Calculations on substitutional Al on the In site in cubic InAs (F-43m, no. 216) (uncharged) with r2SCAN + T-matrix (remark: not checked against measurements; the host's gap nearly or wholly closes in this functional) yield a phonon frequency at the scattering resonance of 2.5 THz.